DFT results

## Ge(111) with a monolayer of H (one on each outermost Ge atom), etch step (*Ge)GeCl3 + HF(g) → *GeH + GeCl3F(g) (HF breaking the last Ge-Ge back bond), 1.25 nm² surface cell
r²SCAN+rVV10 results
length of the new Ge-H bond in the product: 1.54 Å